| compound | system | method | remark | result |
|---|---|---|---|---|
| silicon dangling bond backed by one germanium, one oxygen and one silicon atom near the interface of HfO2/SiO2 on Si0.75Ge0.25(001) strained to the silicon lattice | 0.6 Å into the Si0.75Ge0.25 from interface 1, the upper (001) face of Si0.75Ge0.25 against SiO2, total charge 0, reaction: Si-H → bare Si + H on a nearby anion | HSE06 + transition-state theory with a kT/h prefactor | one path at one site in one model; this method missed its lab check | log10 of the zero-point-corrected forward rate per second (at 125 °C) -29.8; log10 of the zero-point-corrected forward rate per second (at 400 °C) -12.1 |
| Ge dangling bond back-bonded to three Ge atoms near the GeO2/Ge(001) interface | 0.9 Å into the Ge from interface 1, total charge 0, reaction: Ge-H + H2O → Ge-OH + H2 | r2SCAN+rVV10 + transition-state theory with a kT/h prefactor | one path at one site in one model; not checked against measurements | log10 of the zero-point-corrected forward rate per second (at 125 °C) -7.2; log10 of the zero-point-corrected forward rate per second (at 400 °C) 1.2 |
| a Si dangling bond (backed by three Si) near the interface of SiO2 on Si0.75Ge0.25(001) strained to Si | 0.8 Å into the Si0.75Ge0.25 from interface 2, total charge 0, reaction: Si• + H2O → Si-OH + H | HSE06 + transition-state theory with a kT/h prefactor | one path at one site in one model; the bonds that change differ from those named; the released atom ends up bonded, not free; the reactants have a lower arrangement; not checked against measurements | log10 of the zero-point-corrected forward rate per second (at 125 °C) 3.1; log10 of the zero-point-corrected forward rate per second (at 400 °C) 7.3 |
| an N dangling bond (backed by three Ga) near the interface of Al2O3 on Al0.25Ga0.75N(0001) | 1.0 Å into the Al0.25Ga0.75N from interface 2, the N face, (000-1), of Al0.25Ga0.75N against Al2O3, total charge 0, reaction: N-H + H′2 → N-H′ + HH′ | r2SCAN+rVV10 + transition-state theory with a kT/h prefactor | one path at one site in one model; not checked against measurements | log10 of the zero-point-corrected forward rate per second (at 125 °C) -10.3; log10 of the zero-point-corrected forward rate per second (at 400 °C) -0.6; log10 of the zero-point-corrected reverse rate per second (at 125 °C) -10.3; log10 of the zero-point-corrected reverse rate per second (at 400 °C) -0.6 |
| O vacancy near the amorphous SiO2/amorphous InGaZnO4 interface (model 2) | 6.6 Å into the amorphous InGaZnO4 from interface 1, total charge 0, reaction: the O vacancy + H2 → 2 H on its cations | r2SCAN + transition-state theory with a kT/h prefactor | one path at one site in one model; not checked against measurements | log10 of the zero-point-corrected forward rate per second (at 125 °C) -0.5; log10 of the zero-point-corrected forward rate per second (at 400 °C) 5.2; log10 of the zero-point-corrected reverse rate per second (at 125 °C) -9.7; log10 of the zero-point-corrected reverse rate per second (at 400 °C) -0.3 |
| near-interface Si dangling-bond defect backed by one N and two C at nitrided SiO2 on 4H-SiC(11-20) | 0.6 Å into the 4H-SiC from interface 1, total charge 0, reaction: Si-H → H in one of that atom's back bonds | HSE06 + transition-state theory with a kT/h prefactor | one path at one site in one model; the bonds that change differ from those named; this method missed its lab check | log10 of the zero-point-corrected forward rate per second (at 125 °C) -27.5; log10 of the zero-point-corrected forward rate per second (at 400 °C) -10.8; log10 of the zero-point-corrected reverse rate per second (at 125 °C) 6.4; log10 of the zero-point-corrected reverse rate per second (at 400 °C) 9.3 |
| a Si dangling bond (backed by three N) near the interface of Si3N4 on the polar faces of GaN | 1.0 Å into the amorphous Si3N4 from interface 2, the N face, (000-1), of GaN against Si3N4, total charge 0, reaction: Si-H + HF → Si-F + H2 | HSE06 + transition-state theory with a kT/h prefactor | one path at one site in one model; not checked against measurements | log10 of the zero-point-corrected forward rate per second (at 125 °C) -11.8; log10 of the zero-point-corrected forward rate per second (at 400 °C) -1.5; log10 of the zero-point-corrected reverse rate per second (at 125 °C) -9.4; log10 of the zero-point-corrected reverse rate per second (at 400 °C) -0.1 |
| N vacancy close to the Si3N4/Al0.25Ga0.75N interface for the two polar orientations of Al0.25Ga0.75N | 1.2 Å into the amorphous Si3N4 from interface 1, the metal face, (0001), of Al0.25Ga0.75N against Si3N4, total charge +2, reaction: H in the N vacancy → the vacancy + H on a nearby anion | HSE06 + transition-state theory with a kT/h prefactor | one path at one site in one model; a higher saddle may be missing; more than one step, with one saddle converged; not checked against measurements | log10 of the zero-point-corrected forward rate per second (at 125 °C) -20.4; log10 of the zero-point-corrected forward rate per second (at 400 °C) -6.5 |
| O vacancy near the interface of Hf0.5Zr0.5O2 on SiO2 on Si(001) | 1.7 Å into the amorphous Hf0.5Zr0.5O2 from interface 2, the first interface of SiO2 with Hf0.5Zr0.5O2, total charge +1, reaction: H in the O vacancy → the vacancy + H on a nearby anion | HISS + transition-state theory with a kT/h prefactor | one path at one site in one model; not checked against measurements | log10 of the zero-point-corrected forward rate per second (at 125 °C) -13.9; log10 of the zero-point-corrected forward rate per second (at 400 °C) -2.7; log10 of the zero-point-corrected reverse rate per second (at 125 °C) 9.7; log10 of the zero-point-corrected reverse rate per second (at 400 °C) 11.3 |
| SiO2 on a Si(001) substrate | Si dangling bond (backed by three Si, a model of the Pb1 centre) near the interface, 0.6 Å into the Si from interface 2, total charge 0, reaction: Si-H + HF → Si-F + H2 | HISS + transition-state theory with a kT/h prefactor | one path at one site in one model; not checked against measurements | log10 of the zero-point-corrected forward rate per second (at 125 °C) -7.8; log10 of the zero-point-corrected forward rate per second (at 400 °C) 0.9 |
| an N dangling bond (backed by three Ga) near the interface of Al2O3 on GaN(0001) | 1.1 Å into the GaN from interface 2, the N face, (000-1), of GaN against Al2O3, total charge +1, reaction: among the atoms of N-H + H on an anion, a step that breaks N-H and O-H and forms N-H, Al-O and O-H | HSE06 + transition-state theory with a kT/h prefactor | one path at one site in one model; a more direct path may be much lower; the reactants have a lower arrangement; not checked against measurements | log10 of the zero-point-corrected forward rate per second (at 125 °C) 3.6; log10 of the zero-point-corrected forward rate per second (at 400 °C) 7.6 |
| near-interfacial V_O center in the Al2O3 (amorphous)/β-Ga2O3(-201) stack | 1.0 Å into the amorphous Al2O3 from interface 2, total charge +1, reaction: H in the O vacancy → the vacancy + H on a nearby anion | HISS + transition-state theory with a kT/h prefactor | one path at one site in one model; not checked against measurements | log10 of the zero-point-corrected forward rate per second (at 125 °C) -27.0; log10 of the zero-point-corrected forward rate per second (at 400 °C) -10.5 |
| V_S near the a-HfO2/1L-WS2 interface | 1.5 Å into the monolayer WS2 from interface 1, total charge +1, reaction: H in the S vacancy → the vacancy + H on a nearby anion | HSE06+D3(BJ) + transition-state theory with a kT/h prefactor | one path at one site in one model; not checked against measurements | log10 of the zero-point-corrected forward rate per second (at 125 °C) -8.8; log10 of the zero-point-corrected forward rate per second (at 400 °C) 0.3; log10 of the zero-point-corrected reverse rate per second (at 125 °C) -22.6; log10 of the zero-point-corrected reverse rate per second (at 400 °C) -7.8 |
| V_O defect in the interface region of a-HfO2 on a-SiO2 | 0.3 Å into the amorphous HfO2 from interface 1, total charge +2, reaction: H in the O vacancy + H on a nearby anion → the vacancy + H2 | HSE06 + transition-state theory with a kT/h prefactor | one path at one site in one model; may include a change elsewhere in the stack; not checked against measurements | log10 of the zero-point-corrected forward rate per second (at 125 °C) -11.4; log10 of the zero-point-corrected forward rate per second (at 400 °C) -1.2; log10 of the zero-point-corrected reverse rate per second (at 125 °C) -8.3; log10 of the zero-point-corrected reverse rate per second (at 400 °C) 0.6 |
| near-interface Ge dangling-bond defect backed by one Ge and two Si at SiO2 on relaxed Si0.5Ge0.5(001) | 0.9 Å into the Si0.5Ge0.5 from interface 1, total charge +1, reaction: Ge-H + H on an anion → bare Ge + H2 | r2SCAN + transition-state theory with a kT/h prefactor | one path at one site in one model; the reactants have a lower arrangement; the same calculation in HSE06 missed its lab check | log10 of the zero-point-corrected forward rate per second (at 125 °C) 7.7; log10 of the zero-point-corrected forward rate per second (at 400 °C) 10.0 |
| O vacancy near the interface of HfO2 on SiO2 on Si(110) | 0.5 Å into the amorphous SiO2 from interface 1, the upper (110) face of Si against SiO2, total charge 0, reaction: Si-Si + H2 → Si-H + H-Si | r2SCAN+rVV10 + transition-state theory with a kT/h prefactor | one path at one site in one model; not checked against measurements | log10 of the zero-point-corrected forward rate per second (at 125 °C) -1.2; log10 of the zero-point-corrected forward rate per second (at 400 °C) 4.8; log10 of the zero-point-corrected reverse rate per second (at 125 °C) -9.7; log10 of the zero-point-corrected reverse rate per second (at 400 °C) -0.2 |
| a Si dangling bond (backed by two N and one O) near the interface of Si2N2O on Si(001) | 3.5 Å into the amorphous Si2N2O from interface 1, total charge 0, reaction: Si-H + H2O → Si-OH + H2 | HSE06 + transition-state theory with a kT/h prefactor | one path at one site in one model; not checked against measurements | log10 of the zero-point-corrected forward rate per second (at 125 °C) -6.6; log10 of the zero-point-corrected forward rate per second (at 400 °C) 1.6; log10 of the zero-point-corrected reverse rate per second (at 125 °C) -9.3; log10 of the zero-point-corrected reverse rate per second (at 400 °C) 0.0 |
| near-interface regular oxygen atom, a-Al2O3 on a-InGaZnO4 | 0.6 Å into the amorphous Al2O3 from interface 1, total charge +1, reaction: O-H → H on another O, sought towards the channel's middle | HSE06 + transition-state theory with a kT/h prefactor | one path at one site in one model; not checked against measurements | log10 of the zero-point-corrected forward rate per second (at 125 °C) 8.1; log10 of the zero-point-corrected forward rate per second (at 400 °C) 10.3; log10 of the zero-point-corrected reverse rate per second (at 125 °C) -6.4; log10 of the zero-point-corrected reverse rate per second (at 400 °C) 1.7 |
| oxygen vacancy (V_O) in the vicinity of the HfO2/Ge(001) interface | 0.4 Å into the amorphous HfO2 from interface 1, the upper (001) face of Ge against HfO2, total charge +1, reaction: H in the O vacancy → the vacancy + H on a nearby anion | HISS + transition-state theory with a kT/h prefactor | one path at one site in one model; may include a change elsewhere in the stack; not checked against measurements | log10 of the zero-point-corrected forward rate per second (at 125 °C) 2.6; log10 of the zero-point-corrected forward rate per second (at 400 °C) 7.1; log10 of the zero-point-corrected reverse rate per second (at 125 °C) -15.0; log10 of the zero-point-corrected reverse rate per second (at 400 °C) -3.3 |
| ordinary Al–O bond in the vicinity of the interface of amorphous Al2O3 on amorphous InGa3Zn2O8 | 1.9 Å into the amorphous Al2O3 from interface 1, total charge 0, reaction: Al-O + H2 → Al-H + H-O | r2SCAN+rVV10 + transition-state theory with a kT/h prefactor | one path at one site in one model; the bonds that change differ from those named; not checked against measurements | log10 of the zero-point-corrected forward rate per second (at 125 °C) 2.8; log10 of the zero-point-corrected forward rate per second (at 400 °C) 7.1 |
| near-interface regular oxygen atom, a-HfO2 on a-In3GaZn2O8 | 1.1 Å into the amorphous HfO2 from interface 1, total charge +1, reaction: O-H → H on another O, sought towards the channel's middle | HISS + transition-state theory with a kT/h prefactor | one path at one site in one model; not checked against measurements | log10 of the zero-point-corrected forward rate per second (at 125 °C) -0.8; log10 of the zero-point-corrected forward rate per second (at 400 °C) 5.0; log10 of the zero-point-corrected reverse rate per second (at 125 °C) 8.0; log10 of the zero-point-corrected reverse rate per second (at 400 °C) 10.2 |
| As3≡Ga• dangling bond near the HfO2/GaAs(110) interface | 1.0 Å into the GaAs from interface 1, the upper (110) face of GaAs against HfO2, total charge 0, reaction: Ga• + H2 → Ga-H + H | HISS + transition-state theory with a kT/h prefactor | one path at one site in one model; the H2 is bound to the site; the released atom ends up bonded, not free; an end point may not be fully relaxed; not checked against measurements | log10 of the zero-point-corrected forward rate per second (at 125 °C) 4.3; log10 of the zero-point-corrected forward rate per second (at 400 °C) 8.1 |
| ordinary Si–Si bond in the vicinity of the Si(001)/Si4O5N2 interface | 1.0 Å into the Si from interface 1, total charge 0, reaction: Si-Si + H2 → Si-H + H-Si | HISS + transition-state theory with a kT/h prefactor | one path at one site in one model; not checked against measurements | log10 of the zero-point-corrected forward rate per second (at 125 °C) -16.8; log10 of the zero-point-corrected forward rate per second (at 400 °C) -4.4; log10 of the zero-point-corrected reverse rate per second (at 125 °C) -10.3; log10 of the zero-point-corrected reverse rate per second (at 400 °C) -0.6 |
| an O vacancy near the interface of amorphous SiO2 on monolayer MoS2 | 2.5 Å into the amorphous SiO2 from interface 1, total charge 0, reaction: Si-Si + H2 → Si-H + H-Si | RPBE + transition-state theory with a kT/h prefactor | one path at one site in one model; not checked against measurements | log10 of the zero-point-corrected forward rate per second (at 125 °C) -14.6; log10 of the zero-point-corrected forward rate per second (at 400 °C) -3.2; log10 of the zero-point-corrected reverse rate per second (at 125 °C) -28.2; log10 of the zero-point-corrected reverse rate per second (at 400 °C) -11.2 |
| a regular Al-O bond near the interface of amorphous Al2O3 on amorphous SiO2 | 0.6 Å into the amorphous Al2O3 from interface 1, total charge 0, reaction: Al-O + H2O → Al-OH + H-O | HISS + transition-state theory with a kT/h prefactor | one path at one site in one model; the bonds that change differ from those named; an end point may not be fully relaxed; more than one step, with one saddle converged; not checked against measurements | log10 of the zero-point-corrected forward rate per second (at 125 °C) -1.9; log10 of the zero-point-corrected forward rate per second (at 400 °C) 4.4 |
| near-interface regular oxygen atom, a-HfO2 on a-InGa3Zn2O8 | 2.0 Å into the amorphous HfO2 from interface 2, total charge +1, reaction: O-H → H on another O, sought towards the channel's middle | r2SCAN + transition-state theory with a kT/h prefactor | one path at one site in one model; not checked against measurements | log10 of the zero-point-corrected forward rate per second (at 125 °C) 1.4; log10 of the zero-point-corrected forward rate per second (at 400 °C) 6.3; log10 of the zero-point-corrected reverse rate per second (at 125 °C) 7.9; log10 of the zero-point-corrected reverse rate per second (at 400 °C) 10.2 |
| Si dangling bond back-bonded to three Si atoms near the HfO2/Si(001) interface | 0.6 Å into the Si from interface 1, the upper (001) face of Si against HfO2, total charge 0, reaction: Si• + H2O → Si-OH + H | RPBE + transition-state theory with a kT/h prefactor | one path at one site in one model; the released atom ends up bonded, not free; an end point may not be fully relaxed; more than one step, with one saddle converged; not checked against measurements | log10 of the zero-point-corrected forward rate per second (at 125 °C) -0.9; log10 of the zero-point-corrected forward rate per second (at 400 °C) 5.0; log10 of the zero-point-corrected reverse rate per second (at 125 °C) -1.7; log10 of the zero-point-corrected reverse rate per second (at 400 °C) 4.5 |
| V_O defect in the interface region of a-HfO2 on a-Al2O3 | 0.9 Å into the amorphous HfO2 from interface 1, total charge 0, reaction: among the atoms of the O vacancy + H2, a step that breaks Hf-H, Hf-H and Al-H and forms Hf-H, Hf-H and Al-H | r2SCAN + transition-state theory with a kT/h prefactor | one path at one site in one model; a more direct path may be much lower; not checked against measurements | log10 of the zero-point-corrected forward rate per second (at 125 °C) -10.4; log10 of the zero-point-corrected forward rate per second (at 400 °C) -0.7; log10 of the zero-point-corrected reverse rate per second (at 125 °C) -10.4; log10 of the zero-point-corrected reverse rate per second (at 400 °C) -0.7 |
| a Ga dangling bond (backed by two As and one O) near the interface of Al2O3 on Ga-terminated GaAs(001) | 0.8 Å into the GaAs from interface 1, the upper cation-terminated (001) face of GaAs against Al2O3, total charge 0, reaction: Ga• + H2 → Ga-H + H | r2SCAN + transition-state theory with a kT/h prefactor | one path at one site in one model; the released atom ends up bonded, not free; the H2 is bound to the site; not checked against measurements | log10 of the zero-point-corrected forward rate per second (at 125 °C) 6.2; log10 of the zero-point-corrected forward rate per second (at 400 °C) 9.2; log10 of the zero-point-corrected reverse rate per second (at 125 °C) 3.7; log10 of the zero-point-corrected reverse rate per second (at 400 °C) 7.7 |
| an O vacancy near the interface of amorphous HfO2 on amorphous In2O3 | 6.5 Å into the amorphous In2O3 from interface 2, total charge 0, reaction: the O vacancy + H2 → 2 H on its cations | RPBE + transition-state theory with a kT/h prefactor | one path at one site in one model; not checked against measurements | log10 of the zero-point-corrected forward rate per second (at 125 °C) 7.2; log10 of the zero-point-corrected forward rate per second (at 400 °C) 9.8; log10 of the zero-point-corrected reverse rate per second (at 125 °C) 7.9; log10 of the zero-point-corrected reverse rate per second (at 400 °C) 10.2 |
| V_O defect in the interface region of a-ZrO2 on a-Al2O3 | 1.9 Å into the amorphous Al2O3 from interface 1, total charge +1, reaction: H in the O vacancy → the vacancy + H on a nearby anion | HSE06 + transition-state theory with a kT/h prefactor | one path at one site in one model; the reactants have a lower arrangement; not checked against measurements | log10 of the zero-point-corrected forward rate per second (at 125 °C) -13.3; log10 of the zero-point-corrected forward rate per second (at 400 °C) -2.4 |
| near-interface regular oxygen atom, a-HfO2 on a-InGaZnO4 | 0.0 Å into the amorphous HfO2 from interface 1, total charge +1, reaction: O-H → H on another O, sought towards the channel's middle | HISS + transition-state theory with a kT/h prefactor | one path at one site in one model; may include a change elsewhere in the stack; not checked against measurements | log10 of the zero-point-corrected forward rate per second (at 125 °C) 8.8; log10 of the zero-point-corrected forward rate per second (at 400 °C) 10.7; log10 of the zero-point-corrected reverse rate per second (at 125 °C) 10.1; log10 of the zero-point-corrected reverse rate per second (at 400 °C) 11.5 |